{"formula": "gaseous Hf(NMe2)3(OSiH3)", "case": "name: tris(dimethylamido)(siloxo)hafnium", "xc": "ωB97M-V//ωB97X-D3(BJ)", "remark": "the ion is at best metastable", "contribution of hafnium 5d atomic orbitals to the molecular orbital holding the excess electron in the relaxed anion [%]": 47, "contribution of hafnium 6s atomic orbitals to the molecular orbital holding the excess electron in the relaxed anion [%]": 26, "contribution of nitrogen 2p atomic orbitals to the molecular orbital holding the excess electron in the relaxed anion [%]": 5, "portion of the geometry-optimised anion's extra-electron orbital falling outside the shells occupied in the free atoms [%]": 12, "rms radius of the added electron's orbital at the anion equilibrium geometry [Å]": 2.1}
{"formula": "gaseous Hf(SiCl3)(NMe2)3", "case": "name: tris(dimethylamido)(trichlorosilyl)hafnium", "xc": "ωB97M-V//ωB97X-D3(BJ)", "contribution of hafnium 5d atomic orbitals to the molecular orbital holding the excess electron in the relaxed anion [%]": 60, "contribution of silicon 3p atomic orbitals to the molecular orbital holding the excess electron in the relaxed anion [%]": 14, "contribution of chlorine 3p atomic orbitals to the molecular orbital holding the excess electron in the relaxed anion [%]": 7, "portion of the geometry-optimised anion's extra-electron orbital falling outside the shells occupied in the free atoms [%]": 10, "rms radius of the added electron's orbital at the anion equilibrium geometry [Å]": 2.0}